Computed values

| crystal | symmetry | system | functional | remark | surface energy [J/m2] |
|---|---|---|---|---|---|
| tantalum tungsten silicide (Ta2WSi2) | P4/mbm, #127 | (101) face, 12.4 Å film | optB88-vdW | doubtful: it includes the strain energy of another functional's geometry | 2.43 |
| intermetallic YbCd2 (10-10) | P63/mmc, #194 | 5.1 Å film | DFT (r2SCAN) | - | 0.82 |
| Ti3MoRh2 | P4/mmm | (110) surface, 8.8 Å film | DFT (PBEsol) | - | 2.33 |
| intermetallic Hf5Ru4Ni (110) | P4/mmm, #123 | 9.0 Å film | DFT (LDA) | doubtful: it includes the strain energy of another functional's geometry | 2.42 |
| scandium niobium germanide (ScNbGe) | I4/mmm, #139 | (001) face, 14.8 Å film | r2SCAN+SOC | - | 1.01 |
| LuTlPo2 | R-3m | (11-20) surface, 13.2 Å film | PET-MAD-S 1.6 (machine-learned potential) | - | 0.48 |
| intermetallic Mg4RhAu2Ag (11-20) | R-3m, #166 | 4.5 Å film | DFT (PBEsol) | - | 1.06 |
| intermetallic NbRh2Zn (100) | I4/mmm, #139 | 6.1 Å film | HISS | doubtful: it includes the strain energy of another functional's geometry | 2.67 |
| ZrTi2VN4 | R-3m | (11-20) surface, 7.5 Å film | MACE-MPA-0 (machine-learned potential) | - | 2.06 |
| lanthanum copper oxide (La4Cu2O) | I4/mmm, #139 | (100) face, 7.4 Å film | DFT (r2SCAN) | - | 0.92 |
| intermetallic Ta4W3 (010) | Cm, #8 | 6.4 Å film | PET-OMAD-S (machine-learned potential) | - | 3.50 |
| Pt8Pd | I4/mmm | (110) surface, 17.6 Å film | DFT (r2SCAN) | - | 2.06 |